Computed values

Pt2CoSc3 [P4/mmm, no. 123] was studied in DFT (PBEsol), where its lowest zone-centre optic mode frequency (negative when imaginary) equals 65.47 cm⁻¹.